DFT results

Sc8AsSe3S4 (space group R-3m); DFT (r2SCAN); C11 163 GPa; C12 53.1 GPa; C13 68.5 GPa; C33 156 GPa; C44 76.0 GPa; C14 -26.8 GPa
La₂CoInO₆ (space group #14); r²SCAN+U; number of 5s electrons per indium atom in filled states 0.5; occupied In 5s band center relative to the valence band maximum -5.48 eV; number of 5p electrons per indium atom in filled states 0.6; occupied In 5p band center relative to the valence band maximum -3.41 eV; number of 2p electrons per oxygen atom in filled states 4.9; occupied O 2p band center relative to the valence band maximum -2.12 eV
Ba₅Au₂N₂ (space group #12); r²SCAN+rVV10; imaginary dielectric function ε2 (interband only) at 0.5 eV 21; imaginary dielectric function ε2 (interband only) at 0.75 eV 15; imaginary dielectric function ε2 (interband only) at 1 eV 8.2; imaginary dielectric function ε2 (interband only) at 1.25 eV 7.3; imaginary dielectric function ε2 (interband only) at 1.5 eV 9.2; imaginary dielectric function ε2 (interband only) at 2 eV 8.4
V₃Mo₂Pd (space group #123); DFT (r2SCAN); number of 3d electrons per vanadium atom in filled states 3.8; barycentre of the filled part of the V 3d band referenced to the Fermi energy -1.81 eV; number of 4d electrons per molybdenum atom in filled states 5.4; barycentre of the filled part of the Mo 4d band referenced to the Fermi energy -2.29 eV; number of 4d electrons per palladium atom in filled states 9.2; barycentre of the filled part of the Pd 4d band referenced to the Fermi energy -3.87 eV